Calculated properties

La<sub>6</sub>MgSn [No. 123] was studied in r2SCAN, where its shortest La–La distance equals 3.56 Å, its nearest-neighbour La–Sn distance equals 3.56 Å and its nearest-neighbour La–Mg distance equals 3.60 Å.